Q: What does r²SCAN give for HfFeIrGa (F-43m, cubic)?
A: The volume is 14.5 A^3/atom.

Task: estimate the HSEsol result for a thin (100)-oriented layer of Zr2Ge (approx. thickness 8 Å, Si instead of the outermost Ge).
Answer: theoretical band gap 0.00 eV

Q: What does TASK give for TiSi2-type RuAl2 (010) (d_slab = 12.0 Å)?
A: The E_vac − E_F is 4.70 eV.

Task: estimate the HSE result for Na substituting for Zr (12-fold site) in Zr3TiRh4 (P4/mmm, tetragonal) (1-in-12 replacement).
Answer: electronic density of states near the Fermi level (within about 0.4 eV) 0.697 states/eV per atom

Q: What does PET-OMat-S (machine-learned potential) give for a neutral S monovacancy in NiPS (Pca21, orthorhombic) (24-atom host supercell, chemical potentials taken from the elemental phases)?
A: The defect formation energy is 1.58 eV.

Task: estimate the GGA-PBEsol result for a neutral C monovacancy in Ti3GaC (Pm-3m, cubic) (40-atom supercell).
Answer: electronic density of states near the Fermi level (within about 0.4 eV) 0.767 states/eV per atom

Q: What does GGA-PBEsol give for a neutral Ti monovacancy in LaTi2Zn9 (C2/m, monoclinic) (36-atom host supercell, chemical potentials taken from the elemental phases)?
A: The defect formation energy is 2.24 eV.

Task: estimate the r²SCAN result for a neutral La-on-Rh antisite in La4Rh3 (I-43d, cubic) (28-atom supercell).
Answer: electronic density of states near the Fermi level (within about 0.4 eV) 0.734 states/eV per atom

Task: estimate the r²SCAN result for a neutral Te monovacancy in Sc2SbTe (R3m, rhombohedral) (28-atom supercell).
Answer: electronic density of states near the Fermi level (within about 0.4 eV) 0.642 states/eV per atom

Task: estimate the PBEsol+D3 result for Cd3HgZnS5 (11-20) (R3m, rhombohedral) (d_slab = 4.1 Å).
Answer: electron affinity 3.54 eV

Task: estimate the r2SCAN+D3(BJ)+SOC result for Ge2Si5C (010) (Cm, monoclinic) (d_slab = 5.5 Å) (remark: doubtful: it includes the strain energy of another functional's geometry).
Answer: surface energy σ 1.26 J/m²

Q: What does PBEsol+DMFT give for LaVN2 (P3121, trigonal)?
A: The maximum dynamically screened moment of a d shell in the paramagnetic state is 0.231 μB, the largest unscreened (instantaneous) d-shell local moment is 1.686 μB and the QP mass enhancement is 1.230.